Simulation summary

At the optB86b-vdW level, PoSe₃ (P-3m1, No. 164) shows an exfoliation energy of 24.5 meV Å⁻².